Within r2SCAN+rVV10 shifted to the HSE06 gap, trigonal TlCaLaBr6 in P-31c is found to have an energy at which direct absorption first reaches 1 per micrometre of 4.95 eV, a calculated energy difference ΔE (absorption onset minus band gap) of 0.42 eV, an energy at which direct absorption first reaches 10 per micrometre of 5.23 eV, an absorption coefficient at 589 nm from direct transitions of 0.00 per μm and an ideal solar conversion efficiency of a 0.5 micron thick PV cell without phonon-assisted absorption of 0.0 %.

orthorhombic InTaO4 in Pbcn was studied in r2SCAN shifted to the HSE06 gap, where its energy at which direct absorption first reaches 1 per micrometre equals 5.08 eV, its calculated energy difference ΔE (absorption onset minus band gap) equals 0.31 eV, its energy at which direct absorption first reaches 10 per micrometre equals 5.27 eV, its absorption coefficient at 589 nm from direct transitions equals 0.00 per μm and its ideal solar conversion efficiency of a 0.5 micron thick PV cell without phonon-assisted absorption equals 0.0 %.

Within r2SCAN+rVV10 shifted to the HSE06 gap, CICl2F3 in Cmce is found to have an energy at which direct absorption first reaches 1 per micrometre of 3.84 eV, a calculated energy difference ΔE (absorption onset minus band gap) of 0.53 eV, an energy at which direct absorption first reaches 10 per micrometre of 4.48 eV, an absorption coefficient at 589 nm from direct transitions of 0.00 per μm and an ideal solar conversion efficiency of a 0.5 micron thick PV cell without phonon-assisted absorption of 0.3 %.

orthorhombic FrAgCl2 in Cmcm was studied in r2SCAN+rVV10 shifted to the HSE06 gap, where its energy at which direct absorption first reaches 1 per micrometre equals 4.08 eV, its calculated energy difference ΔE (absorption onset minus band gap) equals 0.40 eV, its energy at which direct absorption first reaches 10 per micrometre equals 5.59 eV, its absorption coefficient at 589 nm from direct transitions equals 0.00 per μm and its ideal solar conversion efficiency of a 0.5 micron thick PV cell without phonon-assisted absorption equals 0.0 %.